DFT results

formula & space group & system & lab value & functional & remark & result \\
\hline
BiSbTe$_{3}$ & P2/m, No. 10 & sheet, 2-layer slab & - & PBE+D3(BJ) & - & cleavage energy E$_{cl}$ 0.45 J m-2 \\
trigonal tellurium(0001) surface & - & film 6.0 angstroms in thickness & Te (hexagonal, P3121): electron affinity = 4.44 eV & PBE+D3(BJ) & - & E$_{vac}$ − E$_{CBM}$ 5.23 eV \\
Ti$_{5}$NiBPbSi & Pm, No. 6 & - & - & LDA & - & volume 14.3 Å³/atom \\
CoTa2O6 & P42/mnm & - & - & r2SCAN & - & largest local magnetic moment (spin contribution) 2.688 Bohr magnetons \\
γ-gallium(II) selenide & - & sheet, 2-layer slab & - & r²SCAN+D3(BJ) & - & average nearest-neighbor distance ⟨d$_{NN}$⟩ 2.445 Å; distance between the outermost atomic planes 12.80 Å; average interlayer spacing 8.048 Å \\
MoWS$_{4}$ & P$\bar{6}$m2, No. 187 & Sb at the Mo position (Sb$_{\mathrm{Mo}}$), -3% (0001) epitaxial strain, dopant fraction 1/4 & - & PBE+D3(BJ) & - & lattice parameter along the a axis 3.056 Å; c 12.30 Å; average distance from the dopant site to its 6 nearest neighbors 2.525 Å; change in average atomic volume 0.607 % \\
PbGeCSi & P3m1, No. 156 & - & - & MACE-MPA-0 (machine-learned potential) & - & enthalpy of formation 0.60 eV per atom \\
WSSe & P-6m2 & - & - & rev-vdW-DF2 & - & lattice parameter along the a axis 3.233 Å; c 12.76 Å \\
BAs & - & neutral As vacancy in a sheet, 32-atom cell & - & PBEsol+D3(BJ) & - & E$_{vac}$ − E$_{CBM}$ 4.75 eV \\
SnGeO4 & Cmmm & neutral Sn-on-Ge antisite, 24-atom cell, from the pure elements & - & PBEsol & - & E$_{form}$ 0.06 eV \\
zirconium(IV) sulfide & - & neutral antisite S on the Zr sublattice (S$_{\mathrm{Zr}}$) in a sheet, periodic cell with 36 atoms & - & LDA & doubtful & E$_{vac}$ − E$_{CBM}$ 5.34 eV \\
TiZrN$_{2}$(010) surface & Pmmn, No. 59 & film 6.7 angstroms in thickness & - & MACE-MPA-0 (machine-learned potential) & - & γ$_{surf}$ 1.37 J m-2 \\
LaOBiS2 & P4/nmm & sheet, 2 layers & - & PBE+D3(BJ) & - & cleavage energy E$_{cl}$ 0.70 J m-2 \\
In$_{2}$TeSe & R3m, No. 160 & - & - & PBE+D3 & doubtful: the gap is so narrow that the bands may be crossed or inverted & calculated lowest direct bandgap 0.120 eV \\
wurtzite cadmium(II) selenide(10$\bar{1}$0) surface & - & film 14.9 angstroms in thickness & bulk CdSe (hexagonal, P63mc): band gap = 1.75 eV (293 K) & HSE06@PBE & - & calculated band-gap energy 1.81 eV \\
TaNb2C3 & P-3m1 & (10-10) surface, 8.2 Å film & - & r²SCAN+rVV10 & - & density of states N(E) averaged over approximately E$_{F}$ ± 0.2 eV 0.327 states/eV per atom \\
rock-salt tantalum monocarbide & Fm$\bar{3}$m, No. 225 & Nb at the Ta position (Nb$_{\mathrm{Ta}}$), 1-in-16 replacement & - & r2SCAN & - & density of states N(E) averaged over approximately E$_{F}$ ± 0.4 eV 0.291 states/eV per atom \\
Rh$_{2}$Ru$_{5}$(100) surface & C2/m, No. 12 & film 4.4 angstroms in thickness & - & PET-OMat-S (machine-learned potential) & - & γ$_{surf}$ 2.58 J m-2 \\
Zn$_{4}$CdMgO$_{6}$ & P3m1, No. 156 & In at the Zn position (In$_{\mathrm{Zn}}$) (site 4 of 4), 1-in-12 replacement & - & PBE & - & ΔE$_{sub}$ 0.30 eV \\
LiNH$_{2}$O$_{3}$ & P2$_{1}$/c, No. 14 & sheet, 2-layer slab & - & HSE06@PBE & - & E$_{vac}$ − E$_{VBM}$ 6.93 eV \\
MoW$_{2}$GeSi$_{5}$(010) surface & Cm, No. 8 & film 4.6 angstroms in thickness & - & MACE-MPA-0 (machine-learned potential) & - & γ$_{surf}$ 1.78 J m-2 \\
FeCoB2 & Pmc21 & (010) surface, 11.7 Å film & - & PBEsol & - & γ$_{surf}$ 3.50 J m-2 \\
TiHfSi$_{3}$Ge & Cm, No. 8 & Mg at the Ti position (Mg$_{\mathrm{Ti}}$) (site 1 of 2), 1-in-4 replacement & - & PBEsol & - & density of states N(E) averaged over approximately E$_{F}$ ± 0.4 eV 0.257 states/eV per atom \\
GaAlN2 & R3m & (11-20) surface, 9.5 Å film & - & rSCAN & doubtful: it includes the strain energy of another functional's geometry & γ$_{surf}$ 2.22 J m-2 \\
C15 Fe$_{2}$Hf & - & neutral antisite Hf on the Fe sublattice (Hf$_{\mathrm{Fe}}$), 24-atom simulation cell, Fe-rich chemical potentials & - & PBE & doubtful & E$_{form}$ 2.38 eV \\
Co3Pt2Ni3 & P4mm & - & - & AM05 & - & density of states N(E) averaged over approximately E$_{F}$ ± 0.4 eV 1.272 states/eV per atom; spin polarisation of the electronic states near the Fermi level -52.93 %; largest local magnetic moment (spin contribution) 1.785 Bohr magnetons \\
Hf$_{2}$N$_{2}$Se(10$\bar{1}$1) surface & P$\bar{3}$m1, No. 164 & film 11.2 angstroms in thickness & - & r2SCAN & - & average nearest-neighbor distance ⟨d$_{NN}$⟩ 2.205 Å; vertical distance between the film's topmost and bottommost nuclei 9.969 Å; shortest interatomic distance 1.959 Å \\
Mg2CdZnO4 & P4/mmm & neutral Cd-on-Mg antisite, 32-atom cell, from the pure elements & - & PET-MAD-S 1.6 (machine-learned potential) & - & E$_{form}$ 3.23 eV \\
SnGe$_{7}$Se$_{5}$S$_{3}$ & Pm, No. 6 & - & - & rev-vdW-DF2 & - & volume 22.9 Å³/atom \\
zirconium mononitride & I4/mmm, No. 139 & Hf at the Zr position (Hf$_{\mathrm{Zr}}$), +3% (001) epitaxial strain, dopant fraction 1/16 & - & PBEsol & - & density of states N(E) averaged over approximately E$_{F}$ ± 0.4 eV 0.330 states/eV per atom \\
CaBe2Ge2-type Ni$_{2}$ThP$_{2}$(100) surface & - & film 8.1 angstroms in thickness & - & r2SCAN & - & calculated band-gap energy 0.00 eV \\
NbTiB$_{2}$(010) surface & Amm2, No. 38 & film 4.9 angstroms in thickness & - & r²SCAN+rVV10+SOC & - & density of states N(E) averaged over approximately E$_{F}$ ± 0.2 eV 0.917 states/eV per atom \\